Crystal  Space group  Case  Theory  Remark  Result
Na2CaGeBr6  R3  Te-on-Br substitution (site 1 of 2), 1 in 18  r2SCAN  -  net spin moment of the cell 1 μB; largest spin moment on one atom 0.533 μB
VW4O12  I4/mmm  neutral V-on-W antisite, 34-atom cell  HISS  -  net spin moment of the cell 6.819 μB; largest spin moment on one atom 1.842 μB
LaBiO2Te  I4mm  Pb-on-Bi substitution, 1 in 5  B3PW91  doubtful  net spin moment of the cell 0.000 μB; largest spin moment on one atom 0.000 μB
rock-salt ZnO  Fm-3m  Na substituting for Zn, 1 in 27  r2SCAN  doubtful  net spin moment of the cell 0.998 μB
Ca2CoNi3P4  P-4m2  neutral Ca on the Co site, 40-atom cell  PBEsol  doubtful  net spin moment of the cell 1.449 μB
MgCd2ZnSe4  P-42m  neutral Mg vacancy, 32-atom cell  mBEEF  doubtful: the moment doesn't fit the electron count, so bands are partly filled on this k-mesh  net spin moment of the cell 1.835 μB; largest spin moment on one atom 0.215 μB
TeSO4  Cc  F-on-O substitution (site 2 of 4), 1 in 16  r2SCAN  -  net spin moment of the cell 1 μB; largest spin moment on one atom 0.187 μB
Sc7NiBr12  R-3  neutral Br vacancy (site 1 of 2), 40-atom cell  EV93  -  net spin moment of the cell 0.996 μB; largest spin moment on one atom 0.556 μB
MgBiO3  R3  Na substituting for Mg (site 2 of 2), 1 in 8  PBEsol  -  net spin moment of the cell 1 μB; largest spin moment on one atom 0.159 μB
Sr2ScRuO6  R-3  neutral native O interstitial, 30-atom cell  mTASK  not the ground state  net spin moment of the cell 9 μB; largest spin moment on one atom 2.164 μB
scheelite-type CaMoO4  I41/a  Al substituting for Mo, 25% Al  r2SCAN  -  net spin moment of the cell 3 μB; largest spin moment on one atom 0.607 μB
MoO3  Pnna  neutral interstitial F, 32-atom cell  DD-r²SCANH  doubtful  net spin moment of the cell 0.000 μB; largest spin moment on one atom 0.166 μB
InS  Pnnm  Ca-on-In substitution, 1 in 16  r2SCAN  -  net spin moment of the cell 1 μB; largest spin moment on one atom 0.164 μB
Li4NbFe3O12  P2  neutral Li-on-Fe antisite (site 3 of 3), 40-atom cell  r2SCAN  not the ground state  net spin moment of the cell 15 μB; largest spin moment on one atom 2.386 μB
Hf2TiInN  P4/mmm  neutral In-on-Ti antisite, 30-atom cell  r2SCAN  doubtful  net spin moment of the cell 0.344 μB; largest spin moment on one atom 0.026 μB
LiAg2NbSe4  P-42m  neutral Nb vacancy, 32-atom cell  r2SCAN  -  net spin moment of the cell 0.960 μB; largest spin moment on one atom 0.103 μB
CaZnPH  P6_3mc  neutral H vacancy, 32-atom cell  r²SCAN+D4  -  net spin moment of the cell 1 μB; largest spin moment on one atom 0.102 μB
GdSiO  C2/m  neutral native Gd interstitial, 24-atom cell  PBEsol  doubtful  net spin moment of the cell 7.438 μB; largest spin moment on one atom 6.851 μB
InGaSe2  P-6m2  neutral In vacancy (next to 1 In and 3 Se), 48-atom cell  optPBE-vdW  doubtful  net spin moment of the cell 0.334 μB; largest spin moment on one atom 0.019 μB
ScCr2Pd9  P4/mmm  neutral Pd vacancy (site 3 of 4), 48-atom cell  r2SCAN  not the ground state; doubtful  net spin moment of the cell 26.05 μB
Cu3FeSe4  P-43m  neutral Fe vacancy, 32-atom cell  HSE06  -  net spin moment of the cell 10.15 μB; largest spin moment on one atom 3.511 μB
NiO  R-3m  Si-on-O substitution, 1 in 32  PBEsol  -  net spin moment of the cell 0.000 μB; largest spin moment on one atom 1.319 μB
SnHfSi2O7  C2  B-on-Si substitution, 16.7% B  TASK  -  net spin moment of the cell 1 μB; largest spin moment on one atom 0.446 μB
LiNbO3-type MgTiO3  -  Ag-on-Mg substitution, 1 in 8  r2SCAN  -  net spin moment of the cell 0.999 μB; largest spin moment on one atom 0.425 μB
In3GaAs4  P3m1  Sn-on-Ga substitution, 1 in 4  LDA  doubtful  net spin moment of the cell 0.216 μB; largest spin moment on one atom 0.031 μB
c-Zr3N4  I-43d  Ni-on-Zr substitution, 1 in 12  PBEsol+SOC  doubtful  net spin moment of the cell 1.378 μB; largest spin moment on one atom 0.661 μB; largest orbital moment on one atom, in size 0.040 μB
K4H4Se2Mo5O23  C2  F-on-O substitution (site 1 of 24), 1 in 46  r2SCAN  -  net spin moment of the cell 1.001 μB; largest spin moment on one atom 0.804 μB
TiMoSTe3  P3m1  neutral S-on-Mo antisite, 54-atom cell  r2SCAN  doubtful  net spin moment of the cell 0.284 μB; largest spin moment on one atom 0.337 μB
KCuHfS3  Cmcm  neutral Cu vacancy, 36-atom cell  HSE06  doubtful  net spin moment of the cell 0.500 μB; largest spin moment on one atom 0.054 μB
SnGe3Si2N8  R-3m  B-on-Si substitution, 1 in 4  PBEsol  doubtful: the moment doesn't fit the electron count, so bands are partly filled on this k-mesh  net spin moment of the cell 0.703 μB; largest spin moment on one atom 0.117 μB
UNi5  F-43m  Cu-on-Ni substitution (16-fold site), 1 in 20  PBEsol  doubtful: the moment doesn't fit the electron count, so bands are partly filled on this k-mesh  net spin moment of the cell 0.851 μB; largest spin moment on one atom 0.380 μB
KCl3  P-1  Te substituting for Cl (4-fold site), 1 in 24  PBEsol  -  net spin moment of the cell 1 μB; largest spin moment on one atom 0.374 μB